{"compound": "tungsten (W)", "space_group": "#229", "system": "step along [001] on the (110) surface, vicinal (320), 11.2 Å terraces, step height 1 ML, no reconstruction, W site with CN = 13 for r_cut = 3.28 Å", "method": "GGA-PBEsol", "outward displacement from the bulk site (normal to the vicinal surface) [Å]": 0.01, "mean change in its bond lengths from the bulk [%]": -0.7, "centre of its occupied d states (relative to the Fermi level) [eV]": -3.08}